PdDy2BaO5 (space group #127), self-localized hole
functional: r2SCAN meta-GGA
self-trapping energy E_ST: 0.41 eV
level energy relative to the VBM (E − E_VBM): 1.10 eV
energy cost of the lattice distortion: 0.69 eV
hopping barrier: 0.24 eV

C14H20CuN4O12Zn (-1 1 1) surface (space group #2), H-terminated, with H, O, H2O2, H and C2H beneath
functional: r²SCAN+rVV10
azimuthally averaged tensile surface stress: 0.3 N/m

Pt3Rb2S4 (space group #69), missing Pt atom (VPt), site 8e at 0.25 0.25 0
functional: HSE06 hybrid DFT
ε(0/2+) − E_v: 0.21 eV
E_c − ε(0/2+): 2.15 eV
ε(-/0) − E_v: 0.47 eV
E_c − ε(-/0): 1.90 eV
ε(2-/-) − E_v: 0.98 eV
E_c − ε(2-/-): 1.39 eV

orthorhombic copper zinc silicon selenide, missing Cu atom (VCu)
functional: DD-RSH-CAM
ε(-/0) − E_v: 0.07 eV
E_c − ε(-/0): 2.32 eV